reaction Ta((CH3)3CN)(NH3)* → Ta((CH3)3CN)(NH2)* + H* on N-terminated ε-TaN(10-11) | r²SCAN+rVV10//rev-vdW-DF2 (remark: this method puts whole depositions too far uphill) | reaction energy for separately adsorbed reactants and products -1.77 eV
model 2 of the SiO2/Si(001) interface, Si atom (bonded to 4 Si at 2.32 to 2.39 Å; 2.5 Å from the defect's centre; 1.4 Å into the Si from the interface) at an O vacancy with added H (charge 0; spin moment 1 μB; 1.1 Å into the Si from the interface) in a stack | PBEsol ΔSCF on HSE06 geometries (remark: atoms' shifts narrowly missed their lab check; one small model of the interface; the passivant doesn't stay bonded at the defect; the frozen core made Si's shifts 12% too large in test molecules) | initial-state component of the Si 2p CLS vs. the same atom in the defect-free cell -0.48 eV | contribution of final-state screening to the silicon 2p XPS shift compared with the same atom without the defect -0.28 eV
a (100) superlattice of rutile TiO2 and SnO2, 1 and 1 cation planes in turn, stress-free, space group Cmm2, the ideal rutile cell's axes, single domain at 0 K and fixed strain | PBEsol (remark: the same calculation in r2SCAN+rVV10 missed its lab check; undoped rutile TiO2 comes out much too soft) | relative permittivity perpendicular to the layers, evaluated between ±1 MV/cm 22.6 | induced dipole moment per unit volume perpendicular to the layers at 1 MV/cm 1.91 μC/cm2 | energy-storage density W at E = 1 MV/cm (E ⊥ layers) 0.95 J/cm³
amorphous phase of InGaZnO4 (3 K/ps quench), O atom (bonded to 2 In, 1 Ga and 1 Zn; 3.90 Å from the defect) at an O vacancy (charge +2; the missing O was bonded to 2 In and 2 Ga; nearest metals Ga at 2.0 Å, Ga at 2.3 Å, In at 2.5 Å, In at 2.5 Å and Ga at 3.0 Å) | r²SCAN (remark: such values missed their lab check; a learned potential made the glass) | C_Q(¹⁷O) -3.38 MHz | asymmetry parameter of the nuclear quadrupole interaction 0.57
Ru (P63/mmc), under a constant hydrostatic pressure of 4 GPa, in tension along [2-1-10], other stresses relaxed, stress and strain counted from the hydrostatic state | PBEsol | true stress at 1% elongation 5.25 GPa | true stress at 2.5% elongation 12.3 GPa | true stress at 5% elongation 21.9 GPa | true stress at 7.5% elongation 28.6 GPa | true stress at 10% elongation 32.6 GPa | true stress at 12.5% elongation 33.6 GPa
the reaction Mo(CH3)Cl* → MoCl* + CH3* on Mo(110) | optB88-vdW//rev-vdW-DF2 (remark: the same calculation in rev-vdW-DF2 missed its lab check) | activation energy from the adsorbed reactant 0.84 eV
amorphous 5:1:3 indium-gallium-zinc oxide, O atom (bonded to 3 In and 1 Zn; 3.02 Å from the defect) at an O vacancy (charge 0; the missing O was bonded to 4 In; nearest metals In at 1.7 Å, In at 1.9 Å, In at 2.1 Å, In at 2.6 Å and Zn at 3.2 Å) | HSE06 on r²SCAN geometries (remark: such values missed their lab check; a learned potential made the glass; it may ionize in a larger cell) | C_Q(¹⁷O) 2.90 MHz
β-Si3N4(0001) with 6.0 NH2 and 6.0 NH per nm², surface N atom (bonded to H and Si, and to Zr of the adsorbate; accepting an H bond from N; 0.1 Å above the adsorbate-free surface's top heavy atom) beside the adsorbed product of the step N-H* + Zr(NMe2)4 → N-Zr(NMe2)3* + HNMe2, coverage 0.67 per nm² | r²SCAN ΔSCF on r²SCAN+rVV10 geometries (remark: its lab check passed, but had no case like this; the product may have lower forms) | E_B(N 1s) (adsorbate-free surface E_vac = 0, calibrated to one experimental line) 400.12 eV | ΔE_B(N 1s) relative to the substrate line -0.30 eV | initial-state contribution to the N 1s core-level shift relative to the substrate peak -0.30 eV | ΔBE_final(N 1s) vs. substrate peak 0.00 eV
alpha-quartz SiO2, Zr_{Si}–V_{Si} complex, charge -1, spin 1/2, about C1 symmetry, nucleus: O with 2 Si at 1.61 to 1.62 Å, 2.72 Å from the atom with the most spin | r²SCAN on HSE06 geometries (remark: in a test radical the isotropic part was over 25% off the all-electron value) | a_iso(¹⁷O) -6.17 MHz | anisotropic ¹⁷O hyperfine coupling constant b (A∥ = a + 2b) -2.34 MHz
cubic Si (Fd-3m), Fe_Si at the extrinsic Frank partial, Burgers vector 1/3⟨111⟩, line along ⟨110⟩, fault plane (111), core structure: 5/7 ring, with every atom fourfold, one defect per 15.4 Å of line | HSE06 on r²SCAN geometries (remark: the same calculation in r2SCAN missed its lab check) | defect–dislocation interaction energy at E_F = E_g/2 above the VBM, attraction counted as positive, charge 0 at the core and -1 in bulk 1.44 eV | dislocation binding energy of the defect with charge 0, positive if attractive 1.62 eV
amorphous 3:1:1 indium-gallium-zinc oxide, In atom (bonded to 6 O at 2.14 to 2.28 Å), quenched, defect-free, sample ID 2 | r²SCAN with semicore states (remark: such values missed their lab check, which had only other elements; a learned potential made the glass) | ¹¹⁵In NQCC (C_Q) -194 MHz
wurtzite GaN (P6_3mc), Cr_{Ga}, ground-state structure at each charge state q | HSE06 (remark: not checked against measurements) | minimum eigenvalue of the elastic dipole tensor P(q = -1), electron chemical potential at the VBM (positive for a defect that expands the host) 4.5 eV | median eigenvalue of P_ij for q = -1 and E_F = E_v (positive = lattice expansion) 5.7 eV | largest elastic dipole eigenvalue at charge -1, Fermi energy at the valence-band maximum (positive if the lattice expands) 5.7 eV
Si(OEt)4 adsorbed on Ir(111), with a quarter layer of O in fcc hollows (2×2), associative (non-dissociative) adsorption at 0.98 nm⁻² | r²SCAN+rVV10 (remark: not checked against measurements; at best metastable, as a reacted form is lower in r2SCAN+rVV10) | binding energy to the surface (negative if bound) -1.52 eV
amorphous 10:1:1 indium-gallium-zinc oxide, In atom (with a share of the trapped electrons; neighbours O at 2.11, 2.15, 2.16 and 2.16 Å; nearest metal In at 3.05 Å; 1.97 Å from the defect) at an O vacancy (charge 0; the missing O was bonded to 4 In; nearest metals In at 2.0 Å, In at 2.0 Å, In at 2.5 Å, In at 3.0 Å and Zn at 3.4 Å) | HSE06 on r²SCAN geometries (remark: such values missed their lab check, which had only other elements; a learned potential made the glass; it may ionize in a larger cell) | ¹¹⁵In NQCC (C_Q) -190 MHz | asymmetry parameter of the nuclear quadrupole interaction 0.68
supported Ti_5 cluster on a single layer of MoS2, unreacted with the surface | PBEsol (remark: the same calculation in r2SCAN+rVV10 missed its lab check; rests on an intact structure that is metastable against reacting with the surface) | energy of the heaped or upright form less the flat-lying form 0.76 eV
B2 ScRu | RPBE | lattice parameter along the a axis 3.2384 Å [measured: a = 3.203 Å (CsCl type)]
gaseous Sn(NMe2)2, name: bis(dimethylamido)tin | ωB97M-V//ωB97X-D3(BJ) | proportion of N 2p character in the vertically ionised molecular orbital 74 % | proportion of H 1s character in the vertically ionised molecular orbital 17 % | root-mean-square radius of the orbital emptied on vertical ionisation 2.3 Å
V_O defect in amorphous In-Zn oxide, In/Zn = 1/2, 156-atom model no. 5, E_F = E_CBM, chemical potential from ½O2 | DD-PBE0 (remark: a learned potential made the glass; not checked against measurements; the highest saddle's energy is only estimated) | E_f + E_m (lowest formation energy, long-range migration barrier), q = +2 3.67 eV
bare TiN(100), reaction [C2H2N3]* + Ru(EtCp)2 → EtCp* + [C2H2N3]Ru(EtCp)* (Ru(EtCp)2 = bis(ethylcyclopentadienyl)ruthenium) at a full inhibitor layer of 1,2,4-triazole (bound by triazole → C2H2N3* + ½ H2; 5.6 per nm²), less one molecule per cell,, 1.78 nm² cell, gas at 10 Pa | transition-state theory on optB88-vdW//r²SCAN+rVV10 (remark: not checked against measurements; a lower path may exist; from a constrained structure, not a true saddle; with estimated vibrations) | k_B T² d ln k/dT for the reaction from the adsorbed state at 250 °C 5.66 eV | decadic logarithm of the rate coefficient in s⁻¹ for reaction out of the adsorbed state at 250 °C -41.1 | log10 of the probability of reaction per gas-surface collision at 250 °C -49.2
the Ti vacancy on Si/Ti-terminated FeB-type TiSi(001), ideal cut, lowest-energy termination | RPBE + transition-state theory with r²SCAN vibrations (remark: the same calculation in r2SCAN missed its lab check on pure metals' adatoms; a lower path may exist; uses lower magnetic states in which it wasn't relaxed; this ideal face wouldn't be stable in equilibrium) | log10 D of the defect itself, not weighted by its concentration, in cm²/s at 300 °C across [010] -22.7 | log10 of the mass-transfer surface diffusivity δ_s·D_s in cm^3/s across [010] at 100 °C, stoichiometric composition -52.8 | log10 of the mass-transfer surface diffusivity δ_s·D_s in cm^3/s across [010] at 300 °C, stoichiometric composition -36.6 | log10 of the mass-transfer surface diffusivity δ_s·D_s in cm^3/s across [010] at 400 °C, stoichiometric composition -32.1
substitutional I at the Ti site 5.1 Å below the Si/Ti-terminated Ti5Si3(0001) surface, structural relaxation displaces iodine from the site | rev-vdW-DF2 (remark: a whole plane shifted sideways, so it may depend on the slab's size) | vertical position of I above the clean surface's outermost atoms -4.10 Å | off-centre displacement of the iodine atom 1.47 Å | minimum I–Ti interatomic distance 2.63 Å | minimum I–Si interatomic distance 2.91 Å | I Bader charge -0.75 e | maximum atomic displacement d_max in the host 0.55 Å
cleavage of the Sn–O bond by aqueous OH⁻ in the Sn(OH)3-OSn(OH)3 cluster model of SnO2, 1 further explicit water, etchant at 1 mol/L, hydrolysis | LC-ωPBE-D3(BJ)/SMD//B3LYP-D4 (remark: this method missed its lab check; the metal has fewer neighbors than in many solids, so may react far more easily than its film; the metal may hold too few waters; with so few waters the separated reactants lie too high, so the etchant seems too reactive; ωB97M-V's barriers on metals are below measured ones; forms with a further bridge, which can be much lower, were left out) | overall free-energy barrier ΔG‡ (25 °C, largest climb from the reactants or any earlier minimum) 45.7 kJ/mol | log10(k_Eyring/s⁻¹) per bond at 25 °C with 1 mol/L etchant 4.8
polar orthorhombic (Pca21) ZrO2 with Tb on 6.25% of the cation sites and compensating vacancies on 1.56% of the O sites, stress-free, one quasi-random Zr30Tb2O63 cell | r²SCAN+rVV10 | CN_eff(Tb) 6.9 | average first-shell bond length of Tb 2.311 Å | CN_eff(Zr) 6.6 | average first-shell bond length of Zr 2.143 Å | CN_eff(O) 3.4 | average first-shell bond length of O 2.148 Å
the fifth transition state in the aqueous cleavage of the Si-N bond of Si(NH2)2F-NH2 (a cluster model of silicon nitride) by H3PO4, 3 further explicit waters, etchant at 1 mol/L, associative path; at this point: 3 H transfers | B3LYP-D4/C-PCM | Si–N_LG distance (LG: leaving group) 1.939 Å | modulus of the imaginary frequency ω_i 425 cm^-1